monoclinic Cs2NaTlCl4 [P2/m] by HSE → theoretical smallest direct gap 4.69 eV, theoretical band-gap energy (incl. SOC) 4.37 eV, theoretical minimum direct band gap with spin-orbit coupling 4.52 eV